compound & space group & system & functional & remark & result \\
\hline
amorphous In-Zn oxide (In:Zn = 1:2) & - & O vacancy (charge +1) & HSE06 on r²SCAN geometries & not checked against measurements; a learned potential made the glass; such forms are almost never the stable ones; most sites may ionize in a larger cell; some sites aren't minima in HSE06 & second-moment width √M_2 of the whole EPR spectrum from In, Ga and H hyperfine couplings (mean value for 17 sites) 201.6 mT; minimum standard deviation of the full EPR spectrum due to In, Ga and H hyperfine coupling among 17 sites 14.1 mT; SD of the complete ESR hyperfine pattern from In, Ga and H (maximum of 17 sites) 406.4 mT; standard deviation (1σ) across 17 sites of the overall rms ESR linewidth from In, Ga and H hyperfine coupling 109.2 mT \\
rutile GeO2 & - & germanium–oxygen divacancy (Vac_Ge–Vac_O), in its lowest form at each charge & DFT (r2SCAN) & the supercell may bias an open shell's anisotropy; not checked against measurements & lowest diagonal component of the elastic dipole tensor in its principal axes, for charge state -1 and a Fermi level at the valence band edge (positive if it swells the crystal) -2.0 eV; middle principal elastic dipole moment at charge -1, Fermi level at VBM (sign convention: positive expands the crystal) 3.6 eV; elastic dipole tensor, max. principal value (q = -1, E_F at VBM, > 0 for expansion) 13.2 eV \\
HF-facilitated water attack on cluster-modeled SiGe (Ge(SiH3)(OH)2-SiH3) with Ge-Si bond rupture in an aqueous medium & - & 3 further explicit waters, etchant at 1 mol/L, direct path with no adduct & r²SCAN-D4/SMD//B3LYP-D4 & this method missed its lab check; the change with temperature is unreliable; ωB97M-V's barriers for Ge and SiGe are far above those from measured etch rates & base-10 logarithm of the per-bond Eyring rate in s⁻¹ at 80 °C and an etchant concentration of 1 mol L⁻¹ -11.1 \\
hafnon (HfSiO4) & - & vacancy-hydrogen pair (Vac_Hf–H_i), charge -3 & DFT (r2SCAN) & such values missed their lab check & O 1s XPS binding energy shift from the pristine host (initial-state approximation, one atom 1.5 Å away from the defect center) 0.27 eV; O 1s XPS binding energy shift from the pristine host (initial-state approximation, one atom 2.2 Å away from the defect center) -2.08 eV; O 1s XPS binding energy shift from the pristine host (initial-state approximation, one atom 2.3 Å away from the defect center) -1.77 eV; initial-state O 1s ΔBE referenced to the defect-free host (1 atom, distance to defect center 2.4 Å, algebraic minimum over 2 nonequivalent sites at that distance) -2.15 eV; initial-state ΔE_B(O 1s) w.r.t. perfect crystal (one atom at r = 2.4 Å from defect center, higher-valued of 2 site types at this r) -1.86 eV; O 1s XPS binding energy shift from the pristine host (initial-state approximation, one atom 2.5 Å away from the defect center) -1.76 eV \\
gaseous AlCl(OSiH3) & - & name: chloro(siloxo)aluminium & B2GP-PLYP-D3(BJ)//ωB97X-D3(BJ) & not checked against measurements & ionization energy without geometry relaxation 8.55 eV; IP_ad 7.41 eV; vertical electron affinity EA_v 1.51 eV; adiabatic electron affinity (AEA) 2.04 eV; VDE (anion) 2.65 eV \\
dissociation of adsorbed SiClF into adsorbed SiF and an adsorbed Cl atom on Ni-terminated δ-Ni2Si(100) (axes b < a < c) & - & - & r²SCAN+rVV10//rev-vdW-DF2 & the same calculation in rev-vdW-DF2 missed its lab check & transition-state energy relative to the adsorbed reactant 0.24 eV \\
the reaction Ti(NH2)Br4* → Ti(HBr)(NH)Br3* on N/Ti-terminated TiN(100) & - & - & harmonic transition-state theory on RPBE//rev-vdW-DF2 & - & log10 of the forward rate constant in s⁻¹ at 200 °C 2.0; log10 of the forward rate constant in s⁻¹ at 300 °C 4.1; log10 of the forward rate constant in s⁻¹ at 400 °C 5.6; log10(k_−1/s⁻¹), reverse step, T = 300 °C 11.7 \\
BaAl2 & No. 227 & r2SCAN structure & PBEsol + Boltzmann transport with a constant mean free path & not checked against measurements & transverse orbital magnetoresistance Δρ/ρ at Bλ = 100 T nm (averaged over three axes) 1.4 %; transverse orbital magnetoresistance Δρ/ρ at Bλ = 1000 T nm (averaged over three axes) 44 %; longitudinal orbital MR (three-axis average, field × mean free path = 100 T nm) 0.57 %; longitudinal orbital MR (three-axis average, field × mean free path = 1000 T nm) 9.2 % \\